{"formula": "PbSiGe2", "sg": "R3m", "case": "ε_[1-100] = -2%, uniaxial", "xc": "PW91", "volume [Å³/atom]": 27.6}
{"formula": "Hf4Ti3N7 (hafnium titanium nitride)", "sg": "R-3m", "case": "+4.5% strain along the [0001] axis, no transverse cell relaxation", "xc": "DFT-r2SCAN", "D(E) averaged from about 0.4 eV below to about 0.4 eV above EF [states/eV per atom]": 0.369, "axial stress under uniaxial loading (tensile positive) [GPa]": 19.45}
{"formula": "defect chalcopyrite ZnAl2Se4", "case": "ε_[001] = -1%, uniaxial", "xc": "PET-OMat-S (machine-learned potential)", "remark": "without LO-TO splitting", "highest phonon wavenumber at q = 0 (without LO–TO splitting) [1/cm]": 360}
{"formula": "Ba2SnTiO6 (barium tin titanium oxide)", "sg": "P4/mmm", "case": "under 6 GPa", "xc": "DFT-HSE06", "calculated minimum direct energy gap [eV]": 3.497}